Within PBEsol+DMFT, CdFe2SiP (space group I4mm) is found to have a maximum dynamically screened moment of a d shell in the paramagnetic state of 0.265 μ_B, a largest equal-time local magnetic moment of any d shell of 1.675 μ_B and a QP mass enhancement of 1.353.
tetragonal YCoAl5 (space group P4/mmm) ([100] axis strained uniaxially by +2%) was studied in PBEsol+DMFT, where its maximum dynamically screened moment of a d shell in the paramagnetic state equals 0.000 μ_B, its largest equal-time local magnetic moment of any d shell equals 1.324 μ_B and its QP mass enhancement equals 1.094.